GGA-PBEsol predicts that Sc4TiO4Se4 in C2/m has a DOS within ~0.4 eV of EF of 0.106 states/eV per atom.
MGGAC gives Ag2HgSI2 in Cmc21 a hole eff. mass (directional harmonic avg.) of 2.352 m₀.
MACE-MPA-0+D3(BJ) (machine-learned potential) predicts that a neutral Se vacancy (site 3 of 3) in Ga2Se3 in C2/m (30-atom cell, Ga-rich) has an E_form of 0.69 eV.
r²SCAN gives a N-on-O substitution (next to 2 Al and 1 Pt) in PtAlO4 in I41md (sublattice concentration 1/16) a length of lattice vector a of 6.305 Å, a c lattice constant of 5.979 Å, a mean dopant-site bond length (CN = 3) of 1.946 Å and a relative change in volume per atom of 0.647 %.
rev-vdW-DF2 predicts that the (010) surface of Al2Te3 in Cc (6.3 Å film) has a CBM depth below vacuum of 4.29 eV.
r2SCAN+SOC gives a Sn-on-Hf substitution (site 2 of 2) in Hf5NbN6 in R32 (x_Sn = 20%) a DOS within ~0.4 eV of EF of 0.248 states/eV per atom.
r²SCAN gives a P-on-N substitution (next to 3 Al and 3 Sc) in Sc2In2Al3N7 in R-3m (x_P = 4.76%) a length of lattice vector a of 3.130 Å, a c lattice constant of 53.51 Å, a mean dopant-site bond length (CN = 6) of 2.389 Å and a relative change in volume per atom of 3.566 %.
HSE predicts that a Co-on-Sc substitution in orthorhombic perovskite YScO3 (sublattice concentration 1/8) has a calculated maximum bandgap in the neighbourhood of the Fermi energy of 4.366 eV and a calculated energy gap between occupied and unoccupied states of 4.366 eV. Experimentally, YScO3 (amorphous) has a band gap of 6.0 eV (film).